r²SCAN run on hafnium zirconium oxide (HfZrO4) (No. 7), Hf-site Co, total magnetization (μB): 4 for q = +1, 5 for q = 0, metastable minimum for q = +1 (remark: the same atoms are lower as another defect; may be a broken-symmetry spin state; a lower electronic state was found; the spin is unsure; such values missed their lab check) finished: effective vibrational quantum ħΩ at charge +1 along the generalized coordinate Q between charge states +1 and 0 = 24 meV, Franck–Condon relaxation energy in charge state 0 after a vertical transition from charge state +1 = 0.95 eV, Huang–Rhys factor on the q = 0 potential energy surface, starting from the q = +1 structure = 29, effective vibrational quantum ħΩ at charge 0 along the generalized coordinate Q between charge states +1 and 0 = 26 meV, photoluminescence linewidth at 0 K for recombination of a conduction-band electron with the defect in charge state +1 = 0.50 eV
r²SCAN run on baddeleyite-type HfO2, Hf-site Na, net spin moment: 1 μB for charge -2, 0 μB for charge -3 (remark: one charge is never the lowest (negative U); such values missed their lab check) finished: effective vibrational quantum ħΩ at charge -2 along the generalized coordinate Q between charge states -2 and -3 = 26 meV, Franck–Condon relaxation energy in charge state -3 after a vertical transition from charge state -2 = 1.45 eV, Huang–Rhys factor on the q = -3 potential energy surface, starting from the q = -2 structure = 43, effective vibrational quantum ħΩ at charge -3 along the generalized coordinate Q between charge states -2 and -3 = 30 meV, photoluminescence linewidth at 0 K for recombination of a conduction-band electron with the defect in charge state -2 = 0.60 eV